Calculated properties

Co2Cu3Ni3 (Pm) by DFT-r2SCAN → net magnetization 0.69 μB per atom